Simulation summary

1. MgTaNiIr in F-43m: r2SCAN K$_{0}$ 200 GPa
2. CaAg$_{3}$O$_{4}$ in Pm-3n, cubic: r2SCAN real part of the dielectric function at 633 nm 3.1, imaginary part of the dielectric function at 633 nm 0.94